Computed values

According to r²SCAN, Y$_{2}$C$_{2}$Te in C2/c has an elastic constant (C44) of 35.7 GPa, an elastic constant (C55) of 49.3 GPa, an elastic constant (C66) of 53.6 GPa, an elastic constant (C15) of -0.3 GPa, an elastic constant (C25) of -21.4 GPa and an elastic constant (C35) of 14.7 GPa.